Calculated properties

When Al(Ga) (site 1 of 2) in ordered In0.5Ga0.5Se [R3m] (site fraction 1/8) is calculated with vdW-DF2, the substitution energy is -0.69 eV.
We ran HSE06 hybrid DFT on Al substituting for As (8-fold site) in NbAs2 [C2/m] (1 in 24) (remark: doubtful: it includes the strain energy of another functional's geometry) and found that its substitution energy is 1.93 eV.
We ran HSE06+D3(BJ) on I(Te) in 1T-SiTe2 (site fraction 1/36) and found that its substitution energy is -0.75 eV.
When I substituting for Se (site 2 of 2) in ZrSe2 [P63/mmc] (1 in 24) is calculated with rVV10, the substitution energy is -0.30 eV.
We ran DFT (PBEsol) on Li(Cu) in Al9Cu2Pt4 [P-1] (site fraction 1/4) and found that its substitution energy is 0.58 eV.
We ran OFR2 on Pb(Bi) in BiPt2Se3 [R-3m] (site fraction 1/4) (remark: doubtful: it includes the strain energy of another functional's geometry) and found that its substitution energy is -0.39 eV.
We ran r2SCAN meta-GGA on Ta(V) (site 2 of 3) in Ba2O9V3 [P2_1] (site fraction 1/6) and found that its substitution energy is -0.56 eV.
We ran r2SCAN meta-GGA on P substituting for O in cubic perovskite SrFeO3 [Pm-3m] (1 in 24) (remark: doubtful) and found that its substitution energy is 2.50 eV.
We ran DFT (PBEsol) on P(O) (next to 6 Sr) in ordered Ba0.25Sr0.75O [Pm-3m] (site fraction 1/16) and found that its substitution energy is 5.69 eV.
We ran OFR2 on Zn(Ge) (site 1 of 3) in Co6Ge4HfSi2 [P312] (site fraction 1/12) (remark: doubtful: it includes the strain energy of another functional's geometry) and found that its substitution energy is 0.34 eV.
When Pd(Fe) in bcc Fe [Im-3m] (site fraction 1/32) is calculated with r2SCAN+rVV10, the substitution energy is -0.30 eV.
When S substituting for As in As2Te3 [P-1] (1 in 14) is calculated with HSE06+D3(BJ) (remark: doubtful: it includes the strain energy of another functional's geometry), the substitution energy is 0.84 eV.